Simulation summary

When tetragonal CdAlRhS4 in P4122 is calculated with HSE06 hybrid DFT, the theoretical smallest valence-to-conduction band separation at the same k-point is 2.95 eV and the theoretical fundamental gap including spin–orbit effects is 2.63 eV.
When cubic Ta6GaSb in Pm-3 is calculated with r2SCAN meta-GGA, the per-atom electron population of the occupied Sb(5s) states is 1.4, the centre of gravity of the occupied Sb 5s states with respect to the Fermi energy is -11.03 eV, the per-atom electron population of the occupied Sb(5p) states is 3.4 and the centre of gravity of the occupied Sb 5p states with respect to the Fermi energy is -4.64 eV.
We ran r2SCAN meta-GGA on monoclinic Pd2Pt4Cu in C2/m and found that its cell volume per atom is 15 Å³ per atom.
When trigonal AcAlV2O8 in P-3m1 is calculated with r2SCAN meta-GGA, the electron effective mass is 5.50 m0.
When YbIrF7 in P21 is calculated with r2SCAN meta-GGA, the enthalpy of formation is -2.7 eV/atom.
We ran r2SCAN meta-GGA on monoclinic Sr4Ta2O9 in P21/c and found that its Bader volume averaged over Sr sites is 16.4 Å³, its Bader volume averaged over Ta sites is 9.2 Å³ and its Bader volume averaged over O sites is 14.6 Å³.
We ran r2SCAN+rVV10 on trigonal NdHoGeCl2 in P3m1 and found that its enthalpy of formation is -1.9 eV/atom.
We ran r2SCAN+U on trigonal TiSnNbO6 in P-31c and found that its partial DOS of Ti 3d states at EF per eV and Ti atom is 0.56, its partial DOS of Sn 5s states at EF per eV and Sn atom is 0.33, its partial DOS of Sn 5p states at EF per eV and Sn atom is 0.044, its partial DOS of Nb 4d states at EF per eV and Nb atom is 0.48 and its partial DOS of O 2p states at EF per eV and O atom is 0.052.
When trigonal AgMgRuF6 in P-31c is calculated with r2SCAN meta-GGA, the modulus of rigidity is 16.8 GPa, the Young's modulus E is 45.9 GPa, the Poisson coefficient is 0.36, the D_calc is 4.57 g/cm3, the bulk modulus of elasticity is 51.6 GPa and the AU is 0.69.
We ran r2SCAN+rVV10 shifted to the HSE06 gap on K4InBr4Cl in I4/m and found that its threshold energy for direct absorption of 1 per micrometer is 3.88 eV, its theoretical absorption onset relative to the band gap is 0.02 eV, its threshold energy for direct absorption of 10 per micrometer is 3.88 eV, its 589 nm absorption coefficient due to k-conserving transitions is 0.00 per μm and its ideal solar cell efficiency for a 0.5 μm thick absorber with direct absorption only is 0.1 %.
When SrTe2 in I4/mcm is calculated with r2SCAN+rVV10 shifted to the HSE06 gap, the theoretical absorption onset relative to the band gap is 1.20 eV, the threshold energy for direct absorption of 10 per micrometer is 2.29 eV, the 589 nm absorption coefficient due to k-conserving transitions is 1.5 per μm and the ideal solar cell efficiency for a 0.5 μm thick absorber with direct absorption only is 6.6 %.
We ran r2SCAN meta-GGA on trigonal Li2CeP2 in P-3m1 and found that its electric field gradient Vzz at P is 0.91 ×10²¹ V/m² and its ηQ(P) is 0.00.
We ran r2SCAN+rVV10 shifted to the HSE06 gap on triclinic C12H13N3O3 in P-1 and found that its refractive index n (λ → ∞) is 2.00, its ε_inf is 4.00, its refractive index n (λ = 589 nm) is 2.43, its birefringence Δn at long wavelengths is 0.899, its Δn(589 nm) is 1.743 and its threshold energy for direct absorption of 1 per micrometer is 2.35 eV.
We ran r2SCAN+rVV10 on tetragonal CsCeTe4 in P4/nbm and found that its enthalpy of formation is -1.2 eV/atom.
We ran r2SCAN+rVV10 on monoclinic C12H13ClO in Cc and found that its minimum C–H interatomic distance is 1.08 angstrom, its minimum C–C interatomic distance is 1.31 angstrom, its minimum C–O interatomic distance is 1.32 angstrom and its minimum C–Cl interatomic distance is 1.74 angstrom.
We ran r2SCAN+rVV10 on Sr2Ag2USe5 in C2/m and found that its largest local spin moment inside an integration sphere is 2.04 Bohr magnetons.
When hexagonal ScCu2In in P63/mmc is calculated with r2SCAN meta-GGA, the Im ε_inter at ħω = 3 eV is 14 and the Im ε_inter at ħω = 5 eV is 8.1.
We ran r2SCAN meta-GGA on monoclinic NaCaSiO3(OH) in P21 and found that its VB1–VB2 splitting is 0.00 eV.
When orthorhombic SrLa2Pd4As4 in Pmmm is calculated with r2SCAN meta-GGA, the DOS(EF) is 0.25 per eV per atom.
When rhombohedral SrCa2Zn2Si2 in R-3m is calculated with r2SCAN+rVV10, the C11 is 123 GPa, the C12 is 17.6 GPa, the C13 is 14.7 GPa, the C33 is 57.0 GPa, the C44 is 14.7 GPa and the C14 is 4.5 GPa.
When orthorhombic Rh3AuZn4 in Pmmm is calculated with r2SCAN meta-GGA, the mean net atomic charge of Rh from Bader analysis is -0.48 e, the mean net atomic charge of Au from Bader analysis is -0.57 e and the mean net atomic charge of Zn from Bader analysis is 0.50 e.
When triclinic CsHIF7 in P-1 is calculated with r2SCAN shifted to the HSE06 gap + SOC, the threshold energy for direct absorption of 1 per micrometer is 6.09 eV, the theoretical absorption onset relative to the band gap is 0.01 eV, the threshold energy for direct absorption of 10 per micrometer is 6.09 eV, the 589 nm absorption coefficient due to k-conserving transitions is 0.00 per μm and the ideal solar cell efficiency for a 0.5 μm thick absorber with direct absorption only is 0.0 %.
When KGdMo2O8 in P-1 is calculated with r2SCAN meta-GGA, the magnitude of the Gd quadrupole coupling constant is 170 MHz and the highest zero-field quadrupole resonance frequency of the Gd nuclei is 90.2 MHz.
When SrRhSi2 in P21/m is calculated with r2SCAN meta-GGA, the Re(ε) at 633 nm is 3.7 and the Im(ε) at 633 nm is 17.